First-principles data

| compound | case | method | remark | ΔE_ads before reaction (negative if bound) [eV] | reaction energy after desorption of the gaseous product, relative to the separated reactants [eV] | energy of the adsorbed products relative to the separated reactants, before desorption [eV] | E_des (product) [eV] |
|---|---|---|---|---|---|---|---|
| silanol-terminated SiO2(101) in the α-cristobalite structure, α_OH = 4.9 OH/nm² (single silanols only) | reaction O-VO(OiPr)2* + H → O-VO(OiPr)* + iPrOH (ligand's removal by a hydrogen atom; following O-H* + VO(OiPr)3 → O-VO(OiPr)2* + iPrOH; the grafted V is bonded to one O of the surface), cell cross-section 1.63 nm² parallel to the surface | HSE06-D3(BJ)//r2SCAN+rVV10 | not checked against measurements | -0.02 | -1.39 | -2.49 | 1.10 |